Computed values

According to MS-B86bl, Lu2N (space group P-3m1) has a density of states N(E) averaged over approximately EF ± 0.2 eV of 0.900 states/eV per atom and an average band velocity magnitude at EF of 2.763 10⁵ m/s.
According to optB88-vdW, PtNiS4 (space group C2/m) has a density of states N(E) averaged over approximately EF ± 0.2 eV of 0.318 states/eV per atom, a polycrystalline shear modulus in the Voigt-Reuss-Hill approximation of 35.16 GPa, a Young's modulus (Voigt–Reuss–Hill average) of 87.58 GPa and a ν_VRH of 0.245.
At the LDA level, ZrWSe2Te2 (space group P3m1) shows a density of states N(E) averaged over approximately EF ± 0.2 eV of 0.355 states/eV per atom.
According to PBEsol+SOC, BaLaFeO4 (space group I4mm) (remark: doubtful: the result may owe much to the strain of another method's geometry) has a density of states N(E) averaged over approximately EF ± 0.2 eV of 0.471 states/eV per atom and a largest on-site spin moment of 3.200 μB.
At the rev-vdW-DF2 level, YMgAl (space group P-62m) shows a density of states N(E) averaged over approximately EF ± 0.2 eV of 0.601 states/eV per atom.
At the vdW-DF3-opt2 level, AgNiSb2 (space group P-3m1) shows a density of states N(E) averaged over approximately EF ± 0.2 eV of 0.360 states/eV per atom and an average band velocity magnitude at EF of 7.406 10⁵ m/s.
At the PBEsol level, VSi2 (space group Fddd) (using the TiSi2 cell parameters) shows a density of states N(E) averaged over approximately EF ± 0.2 eV of 0.620 states/eV per atom.
According to MS0, Zr2VC3 (space group I4/mmm) has a density of states N(E) averaged over approximately EF ± 0.2 eV of 0.358 states/eV per atom.
According to r²SCAN+rVV10, Y2Au2Sn (space group Immm) (using the Y2Pt2Sn cell parameters) has a density of states N(E) averaged over approximately EF ± 0.2 eV of 0.646 states/eV per atom.
According to AM05, Zr2Co2Ag (space group Immm) ((001)-plane biaxial strain: +0.75%) has a density of states N(E) averaged over approximately EF ± 0.2 eV of 0.889 states/eV per atom, a spin polarisation of the electronic states near the Fermi level of -5.18 % and a largest on-site spin moment of 0.355 μB.
According to LDA (VWN), LaPt3Zn2 (space group P6/mmm) has a density of states N(E) averaged over approximately EF ± 0.2 eV of 0.372 states/eV per atom.
At the LDA+SOC level, LaRu2Ga2 (space group I4/mmm) shows a density of states N(E) averaged over approximately EF ± 0.2 eV of 0.769 states/eV per atom.